Calculated properties

According to PBE, KScPb2O6 (Amm2) (remark: doubtful) has a mean density of states in a window of roughly ±0.2 eV centred on EF of 0.095 states/eV per atom.
According to r²SCAN+D4, rhombohedral Al1 Au1 Cl1 N1 (R3m, no. 160) has a mean density of states in a window of roughly ±0.2 eV centred on EF of 0.487 states/eV per atom and a Fermi velocity averaged over the Fermi surface of 2.095 10⁵ m/s.
According to PBE, monoclinic Hf1 Mo2 N4 W1 (P2/m, no. 10) (biaxially strained by +0.5% in the (100) plane) has a mean density of states in a window of roughly ±0.2 eV centred on EF of 0.447 states/eV per atom, a strain energy of 1.053 meV per atom and a ⟨σ∥⟩ (tension positive) of 3.373 GPa.
At the PBE level, orthorhombic N2 V1 Zr1 (Pmm2, no. 25) shows a mean density of states in a window of roughly ±0.2 eV centred on EF of 0.639 states/eV per atom, a Fermi velocity averaged over the Fermi surface of 2.342 10⁵ m/s, a spin polarization ratio near the Fermi energy of -30.93 % and a highest spin moment of any atom of 0.367 μB.
At the r2SCAN level, tetragonal Hf1 Ni2 Si2 (I4/mmm, no. 139) shows a mean density of states in a window of roughly ±0.2 eV centred on EF of 0.482 states/eV per atom.
At the PBE level, delta′-Ti2N (I41/amd) shows a mean density of states in a window of roughly ±0.2 eV centred on EF of 0.419 states/eV per atom.
At the revPBE level, rhombohedral C1 Ge1 Sn2 (R3m, no. 160) (biaxially strained by +1.5% in the (0001) plane) shows a mean density of states in a window of roughly ±0.2 eV centred on EF of 0.167 states/eV per atom.
According to PBEsol, orthorhombic Co1 Fe1 Ir1 Pd1 (Pmmm, no. 47) has a mean density of states in a window of roughly ±0.2 eV centred on EF of 1.127 states/eV per atom, a Fermi velocity averaged over the Fermi surface of 3.034 10⁵ m/s, a spin polarization ratio near the Fermi energy of 6.84 % and a highest spin moment of any atom of 2.724 μB.